With r²SCAN+U, we obtain for low-temperature tetragonal Pr2NiO4 (100) (remark: may be polar) a surface energy γ of 2.22 J m-2.
With r²SCAN+U, we obtain for Tl2NiGeO5 [P-1] a mass per unit volume of 7.99 g/cm^3 and a decomposition energy ΔEd (compound minus competing phases) of 55 meV atom⁻¹.